First-principles data

Ta at the Σ9 (114)[1-10] symmetric tilt grain boundary in bcc W, substituting for W, 2.35 solute atoms per nm² / PBEsol with spin–orbit coupling + Landauer transport (remark: the same calculation in r2SCAN missed its lab check on pure metals' clean boundaries; may not be converged) / specific resistance added to the clean boundary's -0.060 fΩ m² / specific resistance 1.54 fΩ m² / mean electron reflection probability 55.4 % / Landauer conductance per area 0.3603 ×10¹⁵ S/m²
fcc Ir Σ9 (221)[1-10] symmetrical tilt grain boundary containing F, sitting substitutionally on Ir positions, solute excess counted as 2.25 solute atoms per nm² / LAK + Landauer transport (remark: the same calculation in r2SCAN missed its lab check on pure metals' clean boundaries; may not be converged) / specific resistance added to the clean boundary's 0.026 fΩ m² / specific resistance 0.701 fΩ m² / mean electron reflection probability 57.5 % / Landauer conductance per area 0.8199 ×10¹⁵ S/m²